Computed values

Compound  Symmetry  System  Method  Remark  Result
In7P2As4Sb  P1  neutral As vacancy (site 3 of 4), supercell size: 42 atoms  AM05  -  theoretical energy separation between the highest filled and lowest empty states 0.000 eV
Si3Ge2Sn  I-4m2  -  PBEsol  -  theoretical energy separation between the highest filled and lowest empty states 0.097 eV
Chevrel-phase Mo3Te4  -  -  MN12-SX  doubtful  theoretical energy separation between the highest filled and lowest empty states 0.134 eV
CrS2  R3m  Cl-on-S substitution (site 1 of 2), sublattice concentration 1/32  rVV10+U  -  theoretical energy separation between the highest filled and lowest empty states 0.000 eV
ZrSnS2Se2  P-3m1  Sb-on-Sn substitution, sublattice concentration 1/4  r²SCAN+rVV10  doubtful: the moment doesn't fit the electron count, so bands are partly filled on this k-mesh  theoretical energy separation between the highest filled and lowest empty states 0.000 eV
LaCuO3  P2_1/c  neutral La vacancy, supercell size: 40 atoms  r²SCANh  -  theoretical energy separation between the highest filled and lowest empty states 0.861 eV; total spin magnetic moment of the cell 3 μB; largest atomic spin magnetic moment 0.641 μB
InGa2AlSb4  P-4m2  -  PBEsol  -  theoretical energy separation between the highest filled and lowest empty states 0.072 eV
In5P2AsSb2  Cm  O-on-P substitution, sublattice concentration 1/6  PBEsol  -  theoretical energy separation between the highest filled and lowest empty states 0.000 eV
RbScCr2O8  C2/m  F-on-O substitution (site 1 of 3), sublattice concentration 1/24  HSE06  -  theoretical energy separation between the highest filled and lowest empty states 2.599 eV; total spin magnetic moment of the cell 1 μB; largest atomic spin magnetic moment 0.805 μB
β-PbO2  P4_2/mnm  Br-on-O substitution, sublattice concentration 1/16  HSE06  -  theoretical energy separation between the highest filled and lowest empty states 0.000 eV
In2Ga2AsSb3  Pm  Te-on-Sb substitution (site 3 of 3), sublattice concentration 1/12  HSE06  -  theoretical energy separation between the highest filled and lowest empty states 0.000 eV
HfPtSe2Te2  -  ultrathin sheet  LDA  -  theoretical energy separation between the highest filled and lowest empty states 0.182 eV; theoretical largest gap near E_F 0.214 eV
Mg3Cd3STe5  P3m1  In substituting for Cd (next to 3 S and 1 Te), 1 in 12  PBEsol  doubtful: the moment doesn't fit the electron count, so bands are partly filled on this k-mesh  theoretical energy separation between the highest filled and lowest empty states 0.000 eV
K2NaGaI4  P2/m  Se-on-I substitution (next to 2 Ga, 3 K and 1 Na), doped with 12.5% selenium  ωB97X  -  theoretical energy separation between the highest filled and lowest empty states 4.838 eV; total spin magnetic moment of the cell 1 μB; largest atomic spin magnetic moment 0.312 μB
In5AlP4Sb2  P3m1  S substituting for Sb (site 1 of 2), 1 in 6  r²SCAN+D3(BJ)-ATM  -  theoretical energy separation between the highest filled and lowest empty states 0.000 eV
K2PdF4  P4/mmm  Cl substituting for F, 1 in 16  r2SCAN  -  theoretical energy separation between the highest filled and lowest empty states 1.710 eV